Simulation summary

According to transition-state theory on HSE06-D3(BJ)//r2SCAN+rVV10, the reaction O-H* + SiHCl3 → O-SiCl3* + H2 (first ligand exchange) on SiO2(101) (α-cristobalite, 4.9 single silanols/nm²) (cell area 1.63 nm²) (remark: r2SCAN+rVV10 missed its lab check on barriers) has a log10 of the number of barrier crossings per second per free site from the gas at 1 Torr and 100 °C of -12.3, a log10 of the number of barrier crossings per second per free site from the gas at 1 Torr and 200 °C of -9.6, a log10 of the number of barrier crossings per second per free site from the gas at 1 Torr and 300 °C of -7.8, a log10 of the number of barrier crossings per second per free site from the gas at 1 Torr and 400 °C of -6.5, a log10 of the first-order rate constant in s⁻¹ for barrier crossing from the adsorbed state at 100 °C of -7.6 and a log10 of the first-order rate constant in s⁻¹ for barrier crossing from the adsorbed state at 200 °C of -3.5.

According to DFT (r2SCAN), a Zn atom (bonded to 5 O; 3.16 Å from the defect) at interstitial H (charge -1; as H on metal; nearest metals Zn at 1.7 Å, Ga at 1.8 Å, Zn at 2.7 Å, Ga at 2.9 Å and Zn at 3.0 Å) in amorphous InGaZnO4 (remark: not checked against measurements; a learned potential made the glass; usually not the lowest form at this charge; without the cell's charged background, about 0.2 eV higher per unit of positive charge; with the core hole its sign may differ) has an initial-state contribution to the Zn 1s binding energy shift from the average over Zn atoms in the defect-free film of -0.22 eV and a change in the atom's initial-state Zn 1s binding energy on introducing the defect of 0.01 eV.

At the r2SCAN-D4//ωB97X-D3(BJ) level, gaseous MoF5(NCO) (name: pentafluoro(isocyanato)molybdenum) (remark: not checked against measurements; a structure keeps a stray imaginary mode) shows an EA_ad of 3.76 eV and an anion vertical electron detachment energy (VEDE) of 3.95 eV.

According to DFT-LDA, Hf0.5Zr0.5O2:Mn (Pca2₁, 6.25% cation-site substitution, 3.12% of O sites vacant for charge balance) (0 GPa, Hf15Zr15Mn2O62 quasirandom supercell, single configuration, single domain, 1-axis on the long axis, 3-axis on the polarization vector as defined from cubic fluorite) (remark: not checked against measurements) has a d33 of -2.4 pm/V, a d31 of -0.5 pm/V, a d32 of -2.8 pm/V, a d15 of -1.2 pm/V, a d24 of 8.8 pm/V and a substrate-clamped piezoelectric response d33,f along c of -3.59 pm/V.

According to ωB97X-D3(BJ), gaseous ZrCl4⁻ (doublet, anion of: zirconium tetrachloride) has a stockholder (Hirshfeld) charge on Zr of 0.35 e, a Hirshfeld charge per Cl atom of -0.34 e, a Hirshfeld spin density on Zr of 0.84 and a Hirshfeld spin population per Cl atom of 0.04.

At the PBEsol (partly with r2SCAN force constants) + T-matrix and Boltzmann transport level, As on Al's site in α-Al2O3 (R-3c) (charge +2, no free-carrier scattering, 1e20 defects/cm³, 300 K, relaxation-time approximation) (remark: the same calculation in r2SCAN missed its lab check on dopants that give free carriers; the defect's scattering is probably a little low) shows a phonon frequency at 50% cumulative lattice thermal conductivity of 4.2 THz and a phonon mean free path Λ corresponding to a normalized cumulative thermal conductivity of 50% of 52 nm.

According to ωB97M-V//ωB97X-D3(BJ), the process TaF3Cl(g) + e⁻ → TaF2Cl(g) + F⁺(g) + 2e⁻ (remark: not checked against measurements) has a 0 K thermochemical limit for the reaction of 23.14 eV.

According to B2GP-PLYP-D3(BJ)//ωB97X-D3(BJ), the CHFI + I⁻ channel of DEA to gaseous CHFI2 (remark: not checked against measurements) has a 0 K thermochemical limit for the reaction of -0.86 eV.

According to RPBE//r2SCAN+rVV10, the removal of one surface atom as HfF4(g) on initially bare amorphous HfO2 surface at an adsorbed HF coverage of 7.5 nm⁻² (1.20 nm² supercell) (remark: not checked against measurements; a rebuilt layer, which a real surface needn't reach; an upper bound; one patch of a glass that a learned potential made) has an energy required for removal at the least strongly held site found, any ligands being taken from the surface of 1.61 eV.

At the RPA+rSE@PBEsol//r2SCAN+rVV10 level, NH3 on the wurtzite ZnO (10-10) surface, bare (non-dissociative adsorption, θ = 0.75 nm⁻²) shows an adsorption energy E_ads (negative = exothermic) of -1.37 eV.

At the HSE06 on r2SCAN+rVV10 geometries level, a (110)-oriented SrTiO3/BaTiO3 perovskite superlattice (1:3 cation layers per repeat, no external stress) (remark: not checked against measurements) shows an energy of formation from the perovskites, 0.25 SrTiO3 + 0.75 BaTiO3 of 18.8 meV per formula unit.

At the r2SCAN+rVV10//rev-vdW-DF2 level, SiH4 adsorbed on Rh(111) precovered with 1.9 acac per nm² (1.57 nm² cell, acac: acetylacetonate) (remark: the same calculation in rev-vdW-DF2 missed its lab check on clean surfaces; an adsorbed state may be short-lived; it may split as it lands; the slab's lower magnetic state isn't used) shows an E_ads (negative if bound) of -0.50 eV.

At the LC-ωPBE-D3(BJ)/SMD//B3LYP-D4 with no outer waters level, the aqueous conversion of [Fe(NO3)(H2O)5]²⁺ (pentagonal bipyramidal, sextet, ligand bound by 2 O) to [Fe(NO3)(H2O)4]²⁺ (octahedral, sextet, ligand bound by 2 O) (balanced by liquid water; ligand, in any protonation state: nitrate) (remark: not checked against measurements) shows a ΔG°(25 °C) of 11.3 kJ mol⁻¹.

At the r2SCAN-D4//ωB97X-D3(BJ) level, gaseous Ga(NH2)2 (name: diamidogallium) (remark: not checked against measurements) shows a vertical ionisation energy (VIE) of 7.92 eV, an adiabatic ionization energy (AIE) of 6.74 eV, a VEA of 0.92 eV, an EA_ad of 1.35 eV and an anion vertical electron detachment energy (VEDE) of 1.66 eV.

At the rev-vdW-DF2 level, the reaction (EtCp)* + O* → cyclo[C(CHCH3)CHCHCHCH]* + OH* on Ni(111) (remark: the barrier may be too low, as DFT didn't follow the whole path) shows a TS C···H distance (bond cleavage) of 1.44 Å, a transition-state H–O distance for the bond being formed of 1.14 Å, a magnitude of the imaginary frequency at the transition state in the rigid-slab approximation of 938 1/cm, a Bader charge on the adsorbate in the transition state (net) of -0.95 e and a change in forward activation energy on including zero-point energy of -0.17 eV.

According to DD-PBE0 on r2SCAN geometries, an extra Mo atom in organosilicate glass (SiCOH) with one methyl group to each Si (charge +2, Fermi level at mid-gap, mean over cells' lowest sites) (remark: not checked against measurements; the glass is a bond-switching model) has a solution energy with a gas-phase Mo atom as reference of -0.48 eV.